DFT results

* MoNaO6Si2 (space group No. 15): r²SCAN crystal density 3.93 g/cm^3, atomisation energy per atom 5.88 eV/atom
* tetragonal scheelite LuNbO4: GGA-PBE crystal density 7.50 g/cm^3, energy above the lowest-energy combination of other phases -78 meV/atom, atomisation energy per atom 7.06 eV/atom
* BaBr2 (space group No. 164): GGA-PBE crystal density 3.35 g/cm^3, energy above the lowest-energy combination of other phases 73 meV/atom, atomisation energy per atom 3.74 eV/atom [expt.: BaBr2 (Pnma): density = 4781 kg/m³ (297 K), cohesive energy = 3.97 eV per atom]
* H3SBr (space group R3m): rev-vdW-DF2 crystal density 2.52 g/cm^3, energy above the lowest-energy combination of other phases -43 meV/atom